Simulation summary

Compound, Symmetry, Theory, Bulk modulus [GPa]
indium sulfide In₃S₂, "C2/m, no. 12", DFT (r2SCAN), 19
Sn₄Se₃S, "Pm, no. 6", r2SCAN+rVV10, 31
iridium molybdenum oxide Ir₂MoO₆, "P4₂/mnm, no. 136", r2SCAN+U, 275
Ba₆Sn₂OS, "P2₁/c, no. 14", DFT (r2SCAN), 33
aluminum vanadium oxide AlVO₄, "P1̄, no. 2", r2SCAN+U, 122
Heusler LiPd₂Si, -, DFT (r2SCAN), 152
sodium rhenium oxide Na₃Re₄O₁₂, "Im3̄, no. 204", DFT (r2SCAN), 167
thallium lead zirconium telluride Tl₂Pb₂ZrTe₅, "P4₁, no. 76", r2SCAN+rVV10, 34
calcium iron hydride CaFeH₃, "Pm3̄m, no. 221", DFT (r2SCAN), 103
cobalt gold oxide CoAuO₂, "R3̄m, no. 166", DFT (PBEsol), 216
K₂PbTeCl₂, "I4/mmm, no. 139", r2SCAN+rVV10, 28
AlGeTe, "R3̄m, no. 166", r2SCAN+rVV10, 32